Within LDA, GaMn₃Hf₂ in R3̄m is found to have an electronic DOS in a window of about ±0.2 eV centered on the Fermi energy of 1.003 states/eV per atom. Within r2SCAN+rVV10, AuZn5 in P-62m (-1% biaxial strain in the (0001) plane) is found to have an electronic DOS in a window of about ±0.2 eV centered on the Fermi energy of 0.172 states/eV per atom, a strain energy of 2.099 meV atom⁻¹ and a mean in-plane normal stress in the tension-positive convention of -2.159 GPa. Within HSE06, V₅TiC₃ in R3 is found to have an electronic DOS in a window of about ±0.2 eV centered on the Fermi energy of 0.370 states/eV per atom. Within PBEsol+SOC, Cd₅Ca in P6/mmm is found to have an electronic DOS in a window of about ±0.2 eV centered on the Fermi energy of 0.377 states/eV per atom. Within optB88-vdW, AlCa₂Si in Amm2 (on the lattice of Ca2GaSi) is found to have an electronic DOS in a window of about ±0.2 eV centered on the Fermi energy of 0.343 states/eV per atom and a mean carrier speed at the Fermi energy of 3.906 10⁵ m/s. Within revTPSS, Ti₂SnTe₆ in C2/m (remark: doubtful) is found to have an electronic DOS in a window of about ±0.2 eV centered on the Fermi energy of 0.460 states/eV per atom. Within r2SCAN, BaSi2 in P6/mmm (-1% uniaxial strain along [11-20]) is found to have an electronic DOS in a window of about ±0.2 eV centered on the Fermi energy of 0.581 states/eV per atom, a mean carrier speed at the Fermi energy of 5.868 10⁵ m/s, a strain energy of 0.276 meV atom⁻¹ and a uniaxial tensile stress (negative in compression) of -0.411 GPa. Within r2SCAN, Ga₃NiMg₂ in Pmm2 (on the lattice of Mg2PdGa3) is found to have an electronic DOS in a window of about ±0.2 eV centered on the Fermi energy of 0.346 states/eV per atom. Within GAM, Nb3Al5 in Cmmm is found to have an electronic DOS in a window of about ±0.2 eV centered on the Fermi energy of 0.500 states/eV per atom, a Hill shear modulus of 85.30 GPa, a modulus of elasticity (Hill average) of 215.7 GPa, an isotropic Poisson ratio (VRH) of 0.264, a longitudinal sound speed in the polycrystalline material of 7.062 km/s and a transverse wave speed cT in a polycrystalline solid of 3.997 km/s. Within HSE06+D3(BJ), ReWS₃Te in P3m1 (+1.12% shear strain between [0001] and [1-100]) is found to have an electronic DOS in a window of about ±0.2 eV centered on the Fermi energy of 0.280 states/eV per atom, a strain energy of 0.179 meV atom⁻¹ and a σ_shear of 0.281 GPa. Ru₂LaGeSi in I4mm was studied in r2SCAN+rVV10, where its electronic DOS in a window of about ±0.2 eV centered on the Fermi energy equals 0.407 states/eV per atom. CuIr₂Hf in P4/mmm was studied in optPBE-vdW, where its electronic DOS in a window of about ±0.2 eV centered on the Fermi energy equals 0.851 states/eV per atom, its mean carrier speed at the Fermi energy equals 3.004 10⁵ m/s, its Hill shear modulus equals 99.14 GPa, its modulus of elasticity (Hill average) equals 258.7 GPa, its C11 equals 321.8 GPa and its C12 equals 155.6 GPa. Zn₂AuMg in I4/mmm (on the lattice of MgPdZn2) was studied in optB86b-vdW, where its electronic DOS in a window of about ±0.2 eV centered on the Fermi energy equals 0.326 states/eV per atom and its mean carrier speed at the Fermi energy equals 9.296 10⁵ m/s. Within BEEF-vdW, NiAs-type SnIr in P6₃/mmc is found to have an electronic DOS in a window of about ±0.2 eV centered on the Fermi energy of 0.412 states/eV per atom and a mean carrier speed at the Fermi energy of 7.378 10⁵ m/s. In₆Rh in P4/mmm (on the lattice of NiIn6) was studied in BEEF-vdW, where its electronic DOS in a window of about ±0.2 eV centered on the Fermi energy equals 0.517 states/eV per atom. AlGa₂Zr in P4/mmm was studied in r2SCAN, where its electronic DOS in a window of about ±0.2 eV centered on the Fermi energy equals 0.438 states/eV per atom, its Drude ħω_p (rms average over x, y and z) equals 7.247 eV, its Drude plasma frequency for light polarized in the basal plane equals 7.362 eV, its Drude ħω_p (c-axis component) equals 7.010 eV, its directionally averaged resistivity–mean free path product equals 9.152 10⁻¹⁶ Ω m² and its bulk resistivity × MFP, basal plane equals 8.894 10⁻¹⁶ Ω m². Within PBEsol, MgRuCuSi in F-43m is found to have an electronic DOS in a window of about ±0.2 eV centered on the Fermi energy of 0.435 states/eV per atom, a mean carrier speed at the Fermi energy of 6.362 10⁵ m/s, a Hill shear modulus of 39.28 GPa, a modulus of elasticity (Hill average) of 109.1 GPa, a C11 of 185.0 GPa and a C12 of 151.5 GPa. Within PBEsol+SOC, Zn₄ScCa in Pmmm is found to have an electronic DOS in a window of about ±0.2 eV centered on the Fermi energy of 0.574 states/eV per atom. Within WC, VMnF₆ in R3̄ is found to have an electronic DOS in a window of about ±0.2 eV centered on the Fermi energy of 0.821 states/eV per atom, a degree of spin polarisation around EF of 100 % and a largest atomic spin magnetic moment of 4.199 μ_B. NiSnO2 in P63/mmc was studied in HISS (remark: not the ground state), where its electronic DOS in a window of about ±0.2 eV centered on the Fermi energy equals 0.014 states/eV per atom and its largest atomic spin magnetic moment equals 1.759 μ_B. Within HSE06, Cr₃V₂ in I4/mmm (+1% biaxial strain in the (110) plane) is found to have an electronic DOS in a window of about ±0.2 eV centered on the Fermi energy of 0.531 states/eV per atom, a strain energy of 2.101 meV atom⁻¹ and a mean in-plane normal stress in the tension-positive convention of 2.914 GPa. BaAuIn3 in I4mm was studied in r2SCAN+SOC, where its electronic DOS in a window of about ±0.2 eV centered on the Fermi energy equals 0.384 states/eV per atom. Within revTPSS, BaSb₂O₆ in P4/mmm (-1% biaxial strain in the (001) plane) is found to have an electronic DOS in a window of about ±0.2 eV centered on the Fermi energy of 0.211 states/eV per atom. Within HISS, Sc₂GeSe in R3̄m is found to have an electronic DOS in a window of about ±0.2 eV centered on the Fermi energy of 0.094 states/eV per atom. Within TM, Ir is found to have an electronic DOS in a window of about ±0.2 eV centered on the Fermi energy of 0.899 states/eV per atom and a mean carrier speed at the Fermi energy of 7.979 10⁵ m/s. Within rev-vdW-DF2, Hf₃Te₂ in I4/mmm is found to have an electronic DOS in a window of about ±0.2 eV centered on the Fermi energy of 0.554 states/eV per atom. Sc4AuGa3 in P4/mmm was studied in HSE06, where its electronic DOS in a window of about ±0.2 eV centered on the Fermi energy equals 0.467 states/eV per atom. AlNiPt₂Co₂ in P4mm was studied in r2SCAN, where its electronic DOS in a window of about ±0.2 eV centered on the Fermi energy equals 0.675 states/eV per atom, its degree of spin polarisation around EF equals -31.58 % and its largest atomic spin magnetic moment equals 2.184 μ_B. Al₅Ir₄W in P4/mmm was studied in PBEsol, where its electronic DOS in a window of about ±0.2 eV centered on the Fermi energy equals 0.421 states/eV per atom, its Hill shear modulus equals 103.8 GPa, its modulus of elasticity (Hill average) equals 271.3 GPa, its C11 equals 333.9 GPa, its C12 equals 207.8 GPa and its C13 equals 179.4 GPa. Within MS-B86bl, TiMo2Se6 in P3m1 (-1% biaxial strain in the (0001) plane) is found to have an electronic DOS in a window of about ±0.2 eV centered on the Fermi energy of 0.127 states/eV per atom. Sn7C in Pmm2 (-0.75% uniaxial strain along [001]) was studied in r2SCAN-L, where its electronic DOS in a window of about ±0.2 eV centered on the Fermi energy equals 0.164 states/eV per atom. D019 Co₃W (+1.5% biaxial strain in the (10-10) plane) was studied in BEEF-vdW, where its electronic DOS in a window of about ±0.2 eV centered on the Fermi energy equals 0.686 states/eV per atom, its degree of spin polarisation around EF equals -19.58 %, its largest atomic spin magnetic moment equals 0.441 μ_B, its strain energy equals 8.196 meV atom⁻¹ and its mean in-plane normal stress in the tension-positive convention equals 7.399 GPa.